r2SCAN+D3(BJ) run on Li4MgP2 (Cmmm) finished: cell volume per atom = 16 Å3/atom